compound & case & method & remark & initial-state O 1s binding-energy shift (relative to its element's mean in the defect-free film) [eV] & initial-state O 1s binding-energy shift (relative to the same atom without the defect) [eV] \\
\hline
amorphous InGaZnO4 & O atom (neighbours Ga at 1.94 Å (which has 5 O), In at 2.08 Å (6 O), Zn at 2.12 Å (5 O), In at 2.39 Å (6 O); 2.18 Å from the defect) at an O vacancy (charge +2; the missing O was bonded to 1 In and 3 Zn; nearest metals Zn at 2.0 Å, Zn at 2.1 Å, In at 2.3 Å, Zn at 2.6 Å and In at 3.2 Å) & r²SCAN & not checked against measurements; a learned potential made the glass; without the cell's charged background, about 0.2 eV higher per unit of positive charge; with the core hole its sign may differ & 0.39 & 0.97 \\